First-principles data

crystal & system & method & remark & result \\
\hline
reaction CHF$_2$CHF$_2$(g) + e⁻ → CHF$_2$CHF⁻(g, weakly bound fragment complex) + F(g) & parent molecule: 1,1,2,2-tetrafluoroethane & ωB97M-V//ωB97X-D3(BJ) & not checked against measurements & 0 K thermochemical threshold energy 3.23 eV \\
the Σ35 (513)[11-2] symmetric tilt grain boundary in fluorite CoSi2 & - & DFT (r2SCAN) & - & nearest-neighbor Co-Co distance (shortest) 2.41 Å; minimum Co-Si distance 2.13 Å; nearest-neighbor Si-Si distance (shortest) 2.33 Å \\
the gas-phase ion-pair formation e⁻ + SnHMe3 → SnHMe2⁺ + CH3⁻ + e⁻ & - & CCSD(T)//ωB97X-D3(BJ) & not checked against measurements & 0 K thermochemical threshold energy 9.64 eV \\
bis(N,N'-diisopropylacetamidinato)manganese adsorbed on α-cristobalite SiO2(101) with 4.9 single silanols per nm² & coverage 0.61 per nm², reacted: MnC16H36N4 (with H2 from the surface, on O), 2 Mn-N bonds opened & RPBE-D3//r²SCAN+rVV10 & the same calculation in r2SCAN+rVV10 missed its lab check; other products may be lower & reactive adsorption energy from the gas (negative if exothermic) -3.19 eV \\